Calculated properties

amorphous ternary oxide containing indium and zinc in a mole ratio of 5 to 1, hydroxyl's O at interstitial H (charge -1; with two electrons trapped on metals); HSE06 on r2SCAN geometries (remark: such values missed their lab check; a learned potential made the glass; most sites may ionize in a larger cell; most sites include a lasting rearrangement of the glass; most sites are probably less stable than at charge +1); absolute value of C_Q(¹⁷O), averaged over 8 sites: 4.49 MHz; ¹⁷O C_Q magnitude (min of 8 sites): 1.98 MHz; ¹⁷O C_Q magnitude (max of 8 sites): 6.68 MHz; 1σ spread in the magnitude of C_Q(¹⁷O) across 8 sites: 1.46 MHz
amorphous In-Zn oxide (In:Zn = 1:5), hydroxyl's O at interstitial H (charge +1); LAK on r2SCAN geometries (remark: such values missed their lab check; a learned potential made the glass; most sites include a lasting rearrangement of the glass); absolute value of C_Q(¹⁷O), averaged over 8 sites: 6.07 MHz; ¹⁷O C_Q magnitude (min of 8 sites): 3.61 MHz; ¹⁷O C_Q magnitude (max of 8 sites): 7.18 MHz; 1σ spread in the magnitude of C_Q(¹⁷O) across 8 sites: 1.24 MHz
amorphous InGaZnO_x (In/Ga/Zn molar ratio 1/1/4), O atom (of those within 4 Å) whose 1s level changes most at an O vacancy holding one H (charge -1; with two electrons trapped on metals); HSE06 on r2SCAN geometries (remark: such values missed their lab check; a learned potential made the glass; most sites may ionize in a larger cell; some sites include a lasting rearrangement of the glass; most sites are probably less stable than at charge +1); absolute value of C_Q(¹⁷O), averaged over 12 sites: 3.13 MHz; ¹⁷O C_Q magnitude (min of 12 sites): 1.09 MHz; ¹⁷O C_Q magnitude (max of 12 sites): 5.32 MHz; 1σ spread in the magnitude of C_Q(¹⁷O) across 12 sites: 1.16 MHz
amorphous InGaZnO_x (In/Ga/Zn molar ratio 5/1/3), O atom (of those within 4 Å) whose 1s level changes most at an O vacancy (charge +2); HSE06 on r2SCAN geometries (remark: such values missed their lab check; a learned potential made the glass; some sites aren't minima in HSE06; some sites include a lasting rearrangement of the glass); absolute value of C_Q(¹⁷O), averaged over 16 sites: 3.35 MHz; ¹⁷O C_Q magnitude (min of 16 sites): 1.64 MHz; ¹⁷O C_Q magnitude (max of 16 sites): 6.03 MHz; 1σ spread in the magnitude of C_Q(¹⁷O) across 16 sites: 1.55 MHz; average magnitude of C_Q = e²qQ/h for ¹⁷O over the 3 sites with a bonding environment of 2 In and 2 Zn: 2.48 MHz; average magnitude of C_Q = e²qQ/h for ¹⁷O over the 4 sites with a bonding environment of 3 In and 1 Zn: 2.25 MHz
InGaZnO4 (amorphous, quench rate = 3 K/ps), O atom (of those within 4 Å) whose 1s level changes most at an O vacancy (charge 0); HSE06 on r2SCAN geometries (remark: such values missed their lab check; a learned potential made the glass; some sites may ionize in a larger cell; some sites include a lasting rearrangement of the glass); absolute value of C_Q(¹⁷O), averaged over 27 sites: 3.97 MHz; ¹⁷O C_Q magnitude (min of 27 sites): 1.50 MHz; ¹⁷O C_Q magnitude (max of 27 sites): 5.86 MHz; 1σ spread in the magnitude of C_Q(¹⁷O) across 27 sites: 1.23 MHz; average magnitude of C_Q = e²qQ/h for ¹⁷O over the 3 sites with a bonding environment of 2 Ga and 2 Zn: 2.60 MHz; size of the quadrupole coupling C_Q of ¹⁷O (mean over the 6 sites where it's bonded to 1 In, 1 Ga and 1 Zn): 4.55 MHz
amorphous ternary oxide containing indium and zinc in a mole ratio of 1 to 1, hydroxyl's O at interstitial H (charge +1); LAK on r2SCAN geometries (remark: such values missed their lab check; a learned potential made the glass; some sites aren't minima in HSE06; most sites include a lasting rearrangement of the glass); absolute value of C_Q(¹⁷O), averaged over 15 sites: 4.79 MHz; ¹⁷O C_Q magnitude (min of 15 sites): 2.12 MHz; ¹⁷O C_Q magnitude (max of 15 sites): 7.21 MHz; 1σ spread in the magnitude of C_Q(¹⁷O) across 15 sites: 1.53 MHz; average magnitude of C_Q = e²qQ/h for ¹⁷O over the 5 sites with a bonding environment of 2 In and 1 Zn: 4.37 MHz; size of the quadrupole coupling C_Q of ¹⁷O (mean over the 4 sites where it's bonded to 3 In): 5.06 MHz
amorphous InGaZnO_x (In/Ga/Zn molar ratio 2/1/1), O atom (of those within 4 Å) whose 1s level changes most at an O vacancy holding two H (charge 0); r2SCAN (remark: such values missed their lab check; a learned potential made the glass; some sites include a lasting rearrangement of the glass); absolute value of C_Q(¹⁷O), averaged over 6 sites: 2.51 MHz; ¹⁷O C_Q magnitude (min of 6 sites): 1.51 MHz; ¹⁷O C_Q magnitude (max of 6 sites): 3.51 MHz; 1σ spread in the magnitude of C_Q(¹⁷O) across 6 sites: 0.65 MHz
amorphous InGaZnO_x (In/Ga/Zn molar ratio 3/1/2), O atom (of those within 4 Å) whose 1s level changes most at interstitial H (charge -1); r2SCAN (remark: such values missed their lab check; a learned potential made the glass; some sites aren't minima in HSE06; some sites include a lasting rearrangement of the glass; most sites probably have a lower form); absolute value of C_Q(¹⁷O), averaged over 22 sites: 3.94 MHz; ¹⁷O C_Q magnitude (min of 22 sites): 1.50 MHz; ¹⁷O C_Q magnitude (max of 22 sites): 6.33 MHz; 1σ spread in the magnitude of C_Q(¹⁷O) across 22 sites: 1.19 MHz; average magnitude of C_Q = e²qQ/h for ¹⁷O over the 7 sites with a bonding environment of 2 In and 1 Ga: 4.45 MHz; average magnitude of C_Q = e²qQ/h for ¹⁷O over the 4 sites with a bonding environment of 2 In and 1 Zn: 4.95 MHz
amorphous InGaZnO_x (In/Ga/Zn molar ratio 4/1/1), O atom (of those within 4 Å) whose 1s level changes most at an O vacancy (charge 0); r2SCAN (remark: such values missed their lab check; a learned potential made the glass; some sites may ionize in a larger cell; some sites aren't minima in HSE06; some sites include a lasting rearrangement of the glass); absolute value of C_Q(¹⁷O), averaged over 12 sites: 3.54 MHz; ¹⁷O C_Q magnitude (min of 12 sites): 0.96 MHz; ¹⁷O C_Q magnitude (max of 12 sites): 5.78 MHz; 1σ spread in the magnitude of C_Q(¹⁷O) across 12 sites: 1.48 MHz
a-In2O3, hydroxyl's O at interstitial H (charge +1); r2SCAN (remark: such values missed their lab check; a learned potential made the glass; some sites aren't minima in HSE06; some sites include a lasting rearrangement of the glass); absolute value of C_Q(¹⁷O), averaged over 16 sites: 5.31 MHz; ¹⁷O C_Q magnitude (min of 16 sites): 2.82 MHz; ¹⁷O C_Q magnitude (max of 16 sites): 6.54 MHz; 1σ spread in the magnitude of C_Q(¹⁷O) across 16 sites: 0.96 MHz; size of the quadrupole coupling C_Q of ¹⁷O (mean over the 4 sites where it's bonded to 2 In): 5.38 MHz; size of the quadrupole coupling C_Q of ¹⁷O (mean over the 11 sites where it's bonded to 3 In): 5.33 MHz
amorphous ternary oxide containing indium and gallium in a mole ratio of 3 to 1, O atom (of those within 4 Å) whose 1s level changes most at interstitial H (charge -1); LAK on r2SCAN geometries (remark: such values missed their lab check; a learned potential made the glass; some sites aren't minima in HSE06; some sites include a lasting rearrangement of the glass; most sites probably have a lower form); size of the quadrupole coupling C_Q of ¹⁷O (mean over the 4 sites where it's bonded to 4 In): 2.53 MHz